First-principles data

When Bi substituting for Nb in Nb3Au in Pm-3n (1 in 24) is calculated with DFT (PBEsol), the energy of substitution is 1.10 eV.
We ran BEEF-vdW on the C_N defect (site 8 of 8) in Hf2 N8 Ta1 Zr5 in P1, No. 1 (1 of 16 replaced) (remark: doubtful: it includes the strain energy of another functional's geometry) and found that its energy of substitution is 1.65 eV.
We ran r2SCAN meta-GGA on the S_F defect in Ba1 Bi1 F1 Mg1 in P4/nmm, No. 129 (1 of 8 replaced) and found that its energy of substitution is 4.27 eV.
When the Ta_W defect in Pt3 W1 in P6_3/mmc, No. 194 (1 of 6 replaced) is calculated with r2SCAN+SOC (remark: doubtful: it includes the strain energy of another functional's geometry), the energy of substitution is -2.19 eV.
We ran DFT (PBEsol) on Pb substituting for Si in Zr6FeSi2 in P31m (1 in 6) and found that its energy of substitution is 1.50 eV.
When the As_P defect (site 2 of 4) in Al5 In1 P4 Sb2 in P1, No. 1 (1 of 12 replaced) is calculated with r2SCAN meta-GGA, the energy of substitution is 0.09 eV.
When the Sb_Fe defect in Ba1 Fe1 La2 S5 in I4/mcm, No. 140 (1 of 4 replaced) is calculated with HSE06 hybrid DFT, the energy of substitution is 3.39 eV.
We ran PET-OMat-S+D3(BJ) (machine-learned potential) on the Ni_Mo defect in 2H-MoSe2 (1 of 8 replaced) and found that its energy of substitution is 3.07 eV.
We ran DFT-LDA on the As_Se defect (site 2 of 3) in Mo1 Se3 Te1 Ti1 in P3m1, No. 156 (1 of 12 replaced) (remark: doubtful: it includes the strain energy of another functional's geometry) and found that its energy of substitution is 1.29 eV.
When the Nb_Cd defect in chalcopyrite CdSiAs2 (1 of 10 replaced) is calculated with HSE06 hybrid DFT, the energy of substitution is 1.94 eV.
When the Cd_Ca defect in Ca1 Cu3 in R-3m, No. 166 (1 of 8 replaced) is calculated with DFT (PBEsol), the energy of substitution is 1.20 eV.
When the Cl_Se defect (3-fold site) in Ga2 Se3 in I4_1md, No. 109 (1 of 24 replaced) is calculated with r2SCAN meta-GGA (remark: doubtful), the energy of substitution is 1.13 eV.
We ran r2SCAN+rVV10 on the Co_Ni defect (site 1 of 2) in Al4 Ni3 Rh1 in P4/mmm, No. 123 (1 of 12 replaced) and found that its energy of substitution is 0.38 eV.
We ran AM05 on the W_La defect (site 1 of 2) in cubic La2O3 in Ia-3, No. 206 (1 of 16 replaced) (remark: doubtful: it includes the strain energy of another functional's geometry) and found that its energy of substitution is 7.27 eV.
We ran GAM on the Ti_Ta defect in F1 O2 Ta1 in Imma, No. 74 (1 of 8 replaced) (remark: doubtful: it includes the strain energy of another functional's geometry) and found that its energy of substitution is 2.09 eV.
When Hf substituting for Mg in chalcopyrite MgSiP2 in I-42d (1 in 10) is calculated with DFT (PBEsol), the energy of substitution is 1.68 eV.